DD-PBE0 on HSE06 geometries run on monoclinic hafnium oxide (P21/c), interstitial Fe atom, charge +1, spin 3/2, about Ci symmetry, nucleus: Hf with 7 O at 2.03 to 2.26 Å, 4.68 Å from the atom with the most spin, mean of 2 alike (remark: hardly checked against measurements for such a metal; the isotropic part lacks core polarization) finished: A_iso(¹⁷⁷Hf) = 0.78 MHz, axial part (A∥ − A_iso)/2 of the ¹⁷⁷Hf hyperfine tensor = 0.13 MHz